Calculated properties

| compound | case | theory | remark | result |
|---|---|---|---|---|
| F diffusing along the Σ7 (321) grain boundary with symmetric tilt about [-111] in face-centred cubic Rh | - | GGA-PBEsol | the same calculation in r2SCAN missed its lab check | Em of the F–vacancy complex on Rh sites, ∥ [-111] 1.45 eV; Em of the F–vacancy complex on Rh sites, ∥ [1-45] 1.49 eV; Em of interstitial F along [-111] 0.70 eV; Em of interstitial F along [1-45] 1.26 eV |
| α-Al2O3 | Pt in an interstitial position (Pt_{i}), μ_tot(q = -1) = 1 μB, μ_tot(q = -2) = 0 μB, q = -1 in a metastable atomic configuration | HISS | one charge is never the lowest (negative U); one vibration describes it poorly; such barriers missed their lab check, and real ones can be far lower | classical electron-capture energy barrier from the crossing of the configuration-coordinate curves, initial charge -1 0.71 eV; Marcus barrier for electron capture in charge state -1 0.46 eV; Eb (Marcus), hole capture, q = -2 0.88 eV |
| Br/Si(100)-(2×1) with Br-Si-Si-Br dimers | etch step (*Si)2SiBr2 + H2O(g) → (*Si)SiBr2(OH) + *SiH (H2O breaking the Si-Si back bond; once the site has reacted with 1 Br2), 1.18 nm² supercell | RPBE//r2SCAN+rVV10 | not checked against measurements; includes the strain of a crowded layer; one ligand starts as a bridge to another atom | E_ads of the reactant (negative if bound) 0.07 eV; reaction energy at the most favourable site found (product relative to separated reactants) -0.77 eV |
| dissociation of adsorbed SiH3N(CH3)2 into adsorbed N(CH3)2 and SiH3 on Si-terminated Mo3Si(110) with 8.9 preadsorbed Cl atoms per nm² | 1.35 nm² surface supercell | harmonic transition-state theory on RPBE//rev-vdW-DF2 | the surface itself rearranges; the layer rearranges into a higher form than its reference, and a lower one may exist; may be too fast, as any rise to the separated fragments isn't counted | log₁₀ of the reaction probability per gas-surface collision at 300 °C, without blocking by the layer -47.0 |
| (101) surface of α-cristobalite SiO2 with OCH3 at a coverage of 4.9 nm⁻² | reacted O2 (turned into HO2 (with H from the slab, on C)), surface coverage 0.61 nm⁻² | r2SCAN on r2SCAN+rVV10 geometries | other products may be lower | change in vacuum level on adsorption (after minus before) 0.27 eV |
| non-crystalline In–Ga–Zn oxide with [In]:[Ga]:[Zn] = 1:4:1 | O atom (bonded to 1 In, 1 Ga and 1 Zn; 2.65 Å from the defect) at an O vacancy holding two H (charge 0; as two H on metals; the missing O was bonded to 1 In, 1 Ga and 1 Zn; nearest metals Zn at 2.1 Å, Ga at 2.2 Å, In at 2.6 Å, Ga at 2.8 Å and Zn at 3.1 Å) | r²SCAN | such values missed their lab check; a learned potential made the glass | ¹⁷O quadrupole coupling constant (C_Q) 4.62 MHz; electric field gradient asymmetry parameter 0.46 |
| hexagonal 2H-MoSe2 (P63/mmc) with Se sites 1% occupied by F (3.2×10²⁰ dopants/cm³) | bulk, supercell with neutral dopants, fixed undoped r2SCAN+rVV10 lattice, Wyckoff site symmetry m, spin-orbit coupling omitted | TASK on r2SCAN+rVV10 geometries | not checked against measurements; another form is close in energy, and other methods may prefer it | supercell magnetic moment per dopant atom 1 μB; F magnetic moment 0.04 μB; moment carried by the atoms neighbouring fluorine 1.07 μB |
| gas-phase dissociative electron attachment e⁻ + BMe2(dmp) → BMe(dmp) + CH3⁻ | dmp: 3-dimethylaminopropyl | r2SCAN-D4//ωB97X-D3(BJ) | not checked against measurements | thermodynamic threshold (T = 0 K) 3.78 eV |